Calculated properties

crystal & case & method & remark & IR intensity per cell from the dynamic dipole normal to the surface [km/mol] \\
\hline
α-cristobalite SiO$_2$(101) surface with 4.9 single silanol groups per nm² & band of the O-H stretch of hydrogen-bonded OH bonded to Si (one mode per cell) at the reacting site after the step O-HfCl3* + H2O2 → O-HfCl2(OOH)* + HCl (earlier: HfCl4 binds at O-H and loses Cl as HCl), 1.6 nm² supercell & rev-vdW-DF2 & not checked against measurements; the product may have lower forms & 220 \\